First-principles data

S8 Ti1 Zr3, neutral S vacancy (V_{S}) (next to 3 Zr) in a sheet, 36-atom host supercell
functional: r2SCAN+D3(BJ)-ATM
remark: doubtful: the run may have ended in a false, metastable or unconverged electronic or spin state
work function Φ: 5.3 eV

Nb1 S3 Se1 W1, neutral S antisite on the Se site (S_{Se}) in a sheet, 36-atom host supercell
functional: rev-vdW-DF2
remark: doubtful
work function Φ: 6.0 eV

Ti6C2N (P42/mnm), (001) surface, 9.2 Å film
functional: DFT-HSE06
work function Φ: 3.2 eV

Au2 Ca1 Si2 (I4/mmm, No. 139), (100) slab, 8.6-Å-thick slab
functional: r2SCAN+SOC
work function Φ: 4.2 eV

As1 Ge1 Nb1 (P4/nmm, No. 129), (100) slab, 10.7-Å-thick slab
functional: DFT-HSE06
work function Φ: 4.4 eV

Cr1 In1 S3, P dopant on a S site (P_{S}) (next to 1 Cr and 2 In) in a sheet, 1/12 substitution
functional: DFT-r2SCAN
remark: doubtful
work function Φ: 6.2 eV

Ca1 Se6 Sn4, (100)-oriented film, ≈9-Å-thick layer with the outermost Se substituted by Te, indices in the ordered crystal's lattice basis
functional: HSEsol
work function Φ: 5.1 eV

Cu2 Ge2 Ni3 (R-3m, No. 166), (0001) slab, 12.3-Å-thick slab
functional: HSE12s
work function Φ: 4.1 eV